Simulation summary

[DD-PBE0 on HSE06 geometries] monoclinic HfO2 in P21/c, Zr on Hf's site next to interstitial Cu, charge 0, spin 1/2, about C1 symmetry, nucleus: Hf with 7 O at 2.04 to 2.25 Å, 3.41 Å from the atom with the most spin (remark: hardly checked against measurements for such a metal; this charge is never the stable one; the isotropic part lacks core polarization): ¹⁷⁷Hf isotropic hyperfine parameter a_iso = 21.3 MHz, dipolar ¹⁷⁷Hf hyperfine coupling constant T (A∥ = a_iso + 2T) = -0.63 MHz